First-principles data

Compound, Symmetry, Functional, Effective mass of electrons [m₀]
LaAsO3, R-3m, r²SCAN+rVV10, 0.94
zinc tellurite, No. 62, r2SCAN, 1.10
AgCeSrSe3, No. 63, r²SCAN+rVV10, 9.50
KCe2PaO8, No. 10, r2SCAN, 17.00
AlAgBr2Cl2, No. 1, r²SCAN+rVV10, 0.41
NpPb3Li2Se6, No. 12, r²SCAN+rVV10, 5.70
InCaF5, No. 71, r2SCAN, 0.62
C9H10ClNO, No. 2, r²SCAN+rVV10, 5.30
ZnAl2S4, I-4, r2SCAN, 0.46
Nb3Sb3O13, No. 8, r2SCAN, 2.70
CrLu2H6, No. 225, r2SCAN, 0.49
RhAuO2, No. 194, r2SCAN, 0.57
CrSrKF6, No. 163, r²SCAN+U, 26.00
chalcopyrite silver aluminum ditelluride, -, r²SCAN+rVV10, 0.15
Cr4CdMgO8, No. 216, r²SCAN+U, 1.10
VPuKO5, No. 15, r2SCAN, 4.10